First-principles data

Compound; Space group; Theory; Magnetic moment [μB/atom]
CuSiPS; Pca21; r2SCAN meta-GGA; 0.00
lithium aluminum sulfate (LiAl(SO4)2); P-4; r2SCAN meta-GGA; 0.00
NaCaBi; P63/mmc; DFT (PBE); 0.00
GeAsSe; Cmc21; r²SCAN+D4; 0.00
K2Au; Pnma; r2SCAN meta-GGA; 0.00
Sr2PbMoO6; C2/m; r2SCAN meta-GGA; 0.00
Sn2GeS4; Cc; r2SCAN meta-GGA; 0.00
NaLiW2N2F8; C2; r2SCAN meta-GGA; 0.00